Computed values

| Compound | Case | Theory | Remark | Result |
|---|---|---|---|---|
| single oxygen vacancy co-decorated with H and F near the amorphous HfO$_{2}$/amorphous In$_{2}$O$_{3}$ heterointerface | 0.6 Å into the amorphous In2O3 from interface 1 | HSE | one site in one model; its depth differs with its charge | net spin moment (charge state +2) 0.00 μB |
| bare Ru(0001) | reaction IiPr → C9H15N2* + H* (by C-H scission; IiPr = 1,3-diisopropylimidazol-2-ylidene), 1.01 nm² cell | r2SCAN+rVV10 | not checked against measurements | reaction energy (from the separated reactants to the adsorbed products, with the surface annealed) -3.47 eV |
| GaAs(110), with one OH on each top Ga and one H on each top As | etch step *Ga + *OH + HBr(g) → *Ga-Br + H2O(g) (HBr turning OH into H2O), 1.35 nm² cell | transition-state theory on rev-vdW-DF2//r2SCAN+rVV10 | not checked against measurements; a higher saddle may lie on the way; the saddle covers only a later part of the step; the surface is metastable, as it has a lower form | log10 of the rate constant of crossing the barrier in s⁻¹ (from the start of the path, 25 °C) 10.2; log10 of the rate constant of crossing the barrier in s⁻¹ (from the start of the path, 250 °C) 11.0; log10 of the rate constant of crossing the barrier in s⁻¹ (from the start of the path, 600 °C) 11.5 |
| reaction TaO$_{2}$Br⁺(g) → TaO$_{2}$⁺(g) + Br(g) | - | ωB97M-V//ωB97X-D3(BJ) | not checked against measurements | dissociation energy at 0 K 2.10 eV |